First-principles data

compound  symmetry  method  remark  computed E_g^dir [eV]
Nd2Ti2O5Se2  I4/mmm, #139  DFT-HSE06  4f levels left out  1.34